First-principles data

crystal	symmetry	method	remark	formation enthalpy [eV/atom]
orthorhombic Th3Tl5	Cmcm	PBEsol	-	-0.22
tetragonal Sr3TiMoO7	I4mm	r2SCAN	doubtful: it includes the strain energy of another functional's geometry	-3.08
hexagonal ordered Ge0.75Sn0.25	P63mc	LDA	-	0.06
trigonal Ge2SbGaS5	P3m1	PET-OMat-S (machine-learned potential)	doubtful: it includes the strain energy of another functional's geometry	-0.28